Calculated properties

Interstitial H in cubic BAs (F-43m) (in its lowest form at each charge) was studied in DD-r²SCAN (remark: not checked against measurements), where its (+/0) CTL above the VBM equals 0.57 eV, its pressure coefficient of the (+1/0) transition level relative to the valence band maximum equals 4 meV/GPa and its pressure coefficient of E$_C$ − ε(+1/0) equals -11 meV/GPa.
Within TASK, O_i point defect near the interface of a-Al$_2$O$_3$ on a-InGa$_3$Zn$_2$O$_8$ (host a-Al$_2$O$_3$, depth from interface 2: 2.9 Å, bonded neighbors: 2 O at q = +2, 3 Al at q = -2) (remark: one site in one model; a metastable level in HSE06; the same calculation in HSE06 missed its lab check) is found to have a 0/-1 trap level above the valence band edge of amorphous InGa$_3$Zn$_2$O$_8$ of 1.21 eV and a -1/-2 trap level above the valence band edge of amorphous InGa$_3$Zn$_2$O$_8$ of 1.42 eV.
an adlayer of NH on Al-terminated NiAl(100) (1.0 nm² cell) was studied in r²SCAN+rVV10//rev-vdW-DF2 (remark: not checked against measurements; the surface itself rearranges), where its E$_f$ per adsorbate at 6.0 nm⁻² (average, referenced to NH$_3$(g) and H$_2$(g)) equals -1.31 eV, its E$_f$ per adsorbate at 8.0 nm⁻² (average, referenced to NH$_3$(g) and H$_2$(g)) equals -1.22 eV and its E$_f$ per adsorbate at 12.1 nm⁻² (average, referenced to NH$_3$(g) and H$_2$(g)) equals -1.10 eV.
The reaction SiCl4(g) → SiCl3* + Cl* (dissociative adsorption) at two bonded surface atoms (bare Si and bare Si) on otherwise H-covered Si(110) (1.25 nm² cell) was studied in transition-state theory on r²SCAN+rVV10 (remark: this method missed its lab check on barriers), where its common logarithm of the barrier-crossing frequency per free site, in s⁻¹, from the gas at 1 Torr and 400 °C equals 0.5, its common logarithm of the barrier-crossing frequency per free site, in s⁻¹, from the gas at 1 Torr and 600 °C equals 0.8, its common logarithm of the barrier-crossing frequency per free site, in s⁻¹, from the gas at 1 Torr and 800 °C equals 1.0, its common logarithm of the barrier-crossing frequency per free site, in s⁻¹, from the gas at 1 Torr and 1000 °C equals 1.1, its log10[k(400 °C)/s⁻¹], starting from the adsorbed state equals 9.0 and its log10[k(600 °C)/s⁻¹], starting from the adsorbed state equals 9.6.
Within rev-vdW-DF2, the surface reaction H$_2$* + Br* → HBr* + H* on the Al-terminated Al$_3$Ti(110) surface (remark: not checked against measurements) is found to have a reaction energy for separately adsorbed reactants and products of 1.16 eV.
Within r²SCAN ΔSCF on r²SCAN+rVV10 geometries, a C atom (in CH3Al; bonded to 3 H and Al) of the adsorbed product of the step O-H* + O-AlMe2* → (O)2AlMe* + CH4 (earlier: AlMe3 monomer binds at O-H and loses Me as CH4) on hydroxylated α-Al2O3(0001), with 15.3 bridging OH per nm² (coverage 0.73 per nm²) (remark: its lab check passed, but had no case like this; the product may have lower forms) is found to have a C 1s core-level binding energy (CLBE, from the surface's pre-adsorption vacuum level, aligned to one measured peak) of 288.12 eV.
A Zn dopant on a W site in 2H-WSe$_2$ (best-case growth conditions for incorporation, μ_Zn = -1.66 eV and μ_W = -1.83 eV with the elemental standard states as zero) was studied in r²SCAN+rVV10 with HSE06 band edges (remark: a lower state may be missing; an unsure finite-size correction; not checked against measurements), where its E$_f$(q = -4, E$_F$ = E$_{VBM}$) equals 8.90 eV.
Within RPBE on rescaled PBEsol geometries, the step along [0001] on the (10-10) surface of Ru (P63/mmc) (unreconstructed, one layer high) (remark: the same calculation in r2SCAN+rVV10 missed its lab check) is found to have a step energy per unit length normalized to that of the step along [$\bar{1}$2$\bar{1}$0] of 2.73 and an E$_{step}$ per unit length (extrapolated to L → ∞ from terrace widths L = 4.0–14.8 Å) of 211.0 meV/Å.
Within optB88-vdW//rev-vdW-DF2, N/Ti-terminated TiN(100) with adsorbed CH$_3$CH$_2$CH$_2$CH$_3$ (remark: the same calculation in rev-vdW-DF2 missed its lab check) is found to have an energy of adsorption (negative = exothermic) of -0.55 eV and a formation energy ΔE$_f$ with respect to gaseous CH$_4$ and H$_2$ of 1.40 eV.
Within rev-vdW-DF2, SiI2 adsorbed on Si-terminated C54-TiSi2(111) precovered with 17.6 Si per nm² (1.36 nm² cell) (remark: the surface itself rearranges; the layer rearranges into a lower form than its reference; the layer has a lower arrangement that the search missed; the search may have missed a lower arrangement of the layer) is found to have a shortest Si_ads–Si_surf distance of 2.39 angstrom and an I–Si bond length in the adsorbate of 2.50 angstrom.
Within DFT-HSE06, a F interstitial defect paired with a F dopant on an O site in monoclinic HfO$_2$ (P2$_1$/c) (charge -1, spin 1/2, on the O site with 3 Hf at a mean 2.08 Å, about C1 symmetry, nucleus: Hf with 6 O at 2.12 to 2.23 Å and 2 F at 2.30 to 2.65 Å, with the most spin) (remark: hardly checked against measurements for such a metal; the orbital term is left out, and may be large; the isotropic part lacks core polarization) is found to have an isotropic component of the ¹⁷⁷Hf hyperfine tensor of -14.4 MHz and a dipolar ¹⁷⁷Hf hyperfine coupling constant T (A∥ = a$_{iso}$ + 2T) of 6.90 MHz.
Within r²SCAN+rVV10, tetragonal (P42/nmc) HfO2 with Sn on 3.12% of the cation sites (stress-free, one quasi-random Hf31SnO64 cell) (remark: this method missed its lab check) is found to have a relative energy with respect to the ferroelectric Pca2_1 phase of 78.5 meV per formula unit.
Within RPBE//rev-vdW-DF2, CH$_3$NH$_2$(ads) on Ni(111) (remark: the same calculation in rev-vdW-DF2 missed its lab check) is found to have an energy of adsorption (negative = exothermic) of -0.46 eV and a formation energy relative to CH$_4$(g), NH$_3$(g) and H$_2$(g) of 0.70 eV.
wurtzite Al$_{0.67}$Sc$_{0.33}$N alloyed with Y at 8.33% of the cation sites (fully relaxed, one Al$_{28}$Sc$_{16}$Y$_4$N$_{48}$ SQS, uniform switching through the layered hexagonal (P6_3/mmc) structure) was studied in DFT-PBEsol (remark: not checked against measurements), where its switching barrier E$_b$ equals 58.3 meV per formula unit and its ΔE between final and initial polarization states, E$_{final}$ − E$_{initial}$, with dopants kept on their original sites equals 3.9 meV per formula unit.
SiMe3(NMe2) adsorbed on θ-TaN(0001), with a full layer of NH in the places of the next N (1.12 intact molecules per nm²) was studied in r²SCAN+rVV10 (remark: an idealized termination), where its surface deformation energy equals 0.02 eV, its adsorbate strain energy (distortion/interaction analysis) equals 0.01 eV, its adsorbate-surface interaction energy E$_{int}$ at the adsorbed geometry equals -0.69 eV and its non-local van der Waals contribution to the adsorption energy equals -0.50 eV.
Within ωB97M-V//r²SCAN+rVV10, the reaction Mg-O-H* + Hf(NMe2)4 → Mg-O-Hf(NMe2)3* + HNMe2 (next cycle's ligand exchange; following O-H* + MgCp2 → O-Mg(C5H5)* + CpH and then O-Mg(C5H5)* + H2O → O-Mg(OH)* + CpH; the grafted Mg is bonded to two O and one OH of the surface) on hydroxylated α-cristobalite SiO$_2$(101) with 4.9 single silanols per nm² (1.63 nm² supercell) (remark: r2SCAN+rVV10 missed its lab check on barriers; a barrierless path may exist; a lower path may exist; the reference surface relaxed to a lower form) is found to have a transition state energy with respect to the isolated reactants of -1.12 eV, a reverse activation barrier measured from the adsorbed final state of 1.20 eV and an overall kinetic barrier for reaction and desorption (largest cumulative climb between any state and a later one) of 1.28 eV.
Within DFT-r2SCAN, the nitrogen-on-oxygen substitutional defect in amorphous indium-gallium-zinc oxide (In:Ga:Zn molar ratio of 3:1:1) (O site, pre-defect bonds 1.91/1.94 Å to Zn and 2.10 Å to In, E$_F$ = E$_C$, vs. ½N$_2$ and ½O$_2$) (remark: a learned potential made the glass; not checked against measurements, and a related check on crystals missed; one site in one model; may include the glass's own relaxation; in a larger cell the conduction band may take its electrons) is found to have a formation energy of the defect in the -1 charge state of 4.45 eV.
An O atom (in O3Ru; bonded to Ru, and to 3 Cu of the surface; one of 2 alike) of the adsorbed product of the step RuO4 → RuO3* + O* on clean Cu(111) surface (coverage 1.14 × 10¹⁴ cm⁻²) was studied in RPBE ΔSCF on r²SCAN+rVV10 geometries (remark: not checked against measurements; the product may have lower forms), where its O 1s binding energy plus the adsorbate-free surface's work function minus the 1s binding energy of O bonded to Ru in gaseous RuO$_4$ equals -4.69 eV.
Within DFT-HSE06, a Si dangling bond (backed by one Ge, one O and one Si) with added OH near the interface of HfO2/SiO2 on Si0.75Ge0.25(001) strained to Si (interface 1 (upper (001) face of Si$_{0.75}$Ge$_{0.25}$ under SiO$_2$), 0.6 Å into Si$_{0.75}$Ge$_{0.25}$) (remark: one site in one model; the site was built around H, so may be tight; a lower structure may be missing; not checked against measurements) is found to have an E$_b$ (positive if bound) relative to an isolated OH radical at fixed charge 0 of 4.81 eV, a binding energy (positive if bound) relative to a free OH radical (Fermi level at the VBM of Si0.75Ge0.25) of 4.54 eV, a binding energy (positive if bound) relative to a free OH radical (Fermi level at mid-gap of Si0.75Ge0.25) of 4.81 eV and a binding energy (positive if bound) relative to a free OH radical (Fermi level at the CBM of Si0.75Ge0.25) of 4.81 eV.
Nb on Al's site in RuAl (Pm-3m) was studied in DFT-r2SCAN (remark: not checked against measurements), where its formation energy relative to the most stable Nb site in the extreme Ru-rich limit, where a native defect has zero formation energy equals 0.00 eV, its formation energy relative to the most stable Nb site in the extreme Al-rich limit, where a native defect has zero formation energy equals 0.00 eV and its formation energy relative to the most stable Nb site, at the midpoint of the chemical potential range equals 0.00 eV.
Within r²SCAN ΔSCF, a H interstitial defect paired with an Al dopant on a Ga site in GaN (charge -1, atom: N with 3 Ga at 1.91 to 1.97 Å and 1 Al at 1.92 Å, 1.9 Å from the defect) (remark: such values missed their lab check) is found to have a N 1s core-electron binding energy shift (ΔCEBE) relative to the pristine lattice of -0.86 eV, an initial-state term of ΔE$_B$(N 1s) (defective minus perfect crystal) of -0.97 eV and a screening contribution to the N 1s binding-energy shift with respect to the pristine crystal of 0.11 eV.
Within ωB97M-V without VV10//ωB97X-D3(BJ), gaseous PO2F (name: fluorodioxophosphorus) (remark: not checked against measurements) is found to have an electronic contribution to the mean static polarizability of 4.07 Å3.
Within ωB97M-V//r²SCAN+rVV10, the reaction N-H* + Mo(C6H6)2 → N-Mo(C6H6)(C6H6·H)* on a-Si$_3$N$_4$ slab terminated by NH$_2$ (4.3 nm⁻²) and NH (4.3 nm⁻²) (surface cell area 1.16 nm²) (remark: r2SCAN+rVV10 missed its lab check on barriers; a lower path may exist; a structure isn't fully relaxed; an approximate top, which may be no true saddle; its edge-sharing tetrahedra may be unusually reactive; one patch of a glass that a learned potential made; the slab has a lower form) is found to have a TS energy relative to separated reactants of 1.31 eV.
Within DFT (LDA), Lu/Ta co-substituted Pca2₁ ZrO$_2$ (Lu on 3.12% of cation sites, Ta on 3.12% of cation sites) (cell and ions relaxed to zero stress, single Zr$_{30}$LuTaO$_{64}$ SQS cell) (remark: not checked against measurements) is found to have a mean high-frequency relative permittivity of 5.50.